compound, symmetry, theory, result
barium yttrium oxide BaY2O4, "Pnma, No. 62", r2SCAN meta-GGA, clamped-ion dielectric permittivity ε(∞) 4.01; frequency of the softest optical mode at the Brillouin-zone center 56 cm-1; highest zone-centre vibrational frequency including the LO shift 583 cm-1; average frequency ω_avg of the polar lattice vibrations 206 cm-1
Rb2ZrS4, Pbca, r2SCAN meta-GGA, clamped-ion dielectric permittivity ε(∞) 4.41
HgTiO3, R3c, r2SCAN meta-GGA, clamped-ion dielectric permittivity ε(∞) 7.06
K2ZrAs2O6, R-3m, HSE06 hybrid DFT, clamped-ion dielectric permittivity ε(∞) 3.30; frequency of the softest optical mode at the Brillouin-zone center 47 cm-1; highest zone-centre vibrational frequency including the LO shift 784 cm-1
lithium magnesium hydride LiMgH3, "R3c, No. 161", r2SCAN meta-GGA, clamped-ion dielectric permittivity ε(∞) 3.61; frequency of the softest optical mode at the Brillouin-zone center 204 cm-1; highest zone-centre vibrational frequency including the LO shift 1433 cm-1; average frequency ω_avg of the polar lattice vibrations 615 cm-1
Cu2SiSe3, "Cc, No. 9", r2SCAN meta-GGA, clamped-ion dielectric permittivity ε(∞) 10.32; frequency of the softest optical mode at the Brillouin-zone center 53 cm-1; highest zone-centre vibrational frequency including the LO shift 445 cm-1; reciprocal effective permittivity for polarons (1/ε∞ − 1/ε0) 0.0153
NbO2F, Pma2, r2SCAN meta-GGA, clamped-ion dielectric permittivity ε(∞) 4.26; min. optical phonon freq. -26 cm-1; highest zone-centre vibrational frequency including the LO shift 1018 cm-1; largest principal refractive index 2.27; largest principal component of the Born dynamical charge on niobium 9.37 e
BaHSI, "P6_3mc, No. 186", r2SCAN meta-GGA, clamped-ion dielectric permittivity ε(∞) 3.32
LaSeF, "P6_3/mmc, No. 194", r2SCAN meta-GGA, clamped-ion dielectric permittivity ε(∞) 5.78; frequency of the softest optical mode at the Brillouin-zone center 78 cm-1; highest zone-centre vibrational frequency including the LO shift 365 cm-1
NbO2I, "P2_1/m, No. 11", r2SCAN meta-GGA, clamped-ion dielectric permittivity ε(∞) 6.34
LiBO2, P21/c, r2SCAN meta-GGA, clamped-ion dielectric permittivity ε(∞) 2.50; min. optical phonon freq. 102 cm-1; highest zone-centre vibrational frequency including the LO shift 1604 cm-1; reciprocal effective permittivity for polarons (1/ε∞ − 1/ε0) 0.205
hafnium zirconium oxide HfZrO4, "P-4m2, No. 115", DFT (PBEsol), clamped-ion dielectric permittivity ε(∞) 5.38; frequency of the softest optical mode at the Brillouin-zone center 91 cm-1; highest zone-centre vibrational frequency including the LO shift 713 cm-1; average frequency ω_avg of the polar lattice vibrations 102 cm-1